| Crystal | Case | Theory | Remark | E(TS) − E(adsorbed reactants) [eV] | E<sub>TS</sub> relative to the separated reactants [eV] | Reverse activation barrier E<sub>a</sub>,r with respect to the adsorbed products [eV] |
|---|---|---|---|---|---|---|
| (101) face of α-cristobalite (SiO<sub>2</sub>) bearing 4.9 single silanols (≡Si–OH) per square nanometre | reaction O-SiMe(NMe2)2* + NH3 → O-SiMe(NH2)(NMe2)* + HNMe2 (co-reactant's ligand exchange; following O-H* + SiMe(NMe2)3 → O-SiMe(NMe2)2* + HNMe2; the grafted Si is bonded to one O of the surface), lateral cell size 1.63 nm² | HSE06-D3(BJ)//r2SCAN+rVV10 with a ωB97M-V cluster correction | r2SCAN+rVV10 missed its lab check on barriers; a higher saddle may lie on the way; a lower path may exist | 1.85 | 1.19 | 1.52 |